We ran r²SCAN on an O atom (bonded to 1 In and 3 Zn; 3.19 Å from the defect) at an O vacancy holding one H (charge -1; as H on metal; the missing O was bonded to 2 In and 1 Ga; nearest metals Ga at 1.9 Å, In at 2.0 Å, In at 2.2 Å, Zn at 3.3 Å and Zn at 3.4 Å) in amorphous InGaZnO4 of low density (4.75 g/cm³) (remark: not checked against measurements; a learned potential made the glass; the structure isn't a minimum in HSE06; metals trap two of the electrons, and in HSE06 such forms are almost never as stable as charge +1; without the cell's charged background, about 0.2 eV higher per unit of positive charge; with the core hole its sign may differ) and found that its initial-state O 1s binding-energy shift (relative to its element's mean in the defect-free film) is -0.29 eV and its initial-state O 1s binding-energy shift (relative to the same atom without the defect) is -0.11 eV.